Crystal & Symmetry & System & Functional & Lattice parameter a [Å] & b-axis lattice constant [Å] & Unit cell dimension c [Å] & Volumetric mass density [g/cm3] & Nearest-neighbor distance averaged over all atoms [Å] & Distance from indium to the closest atom in its first coordination shell [Å] \\
\hline
GaIn₃P₄ & Pmm2, No. 25 & under biaxial strain of +3% in the (001) plane & DFT (PBEsol) & 4.195 & 8.409 & 5.578 & 4.541 & 2.476 & 2.547 \\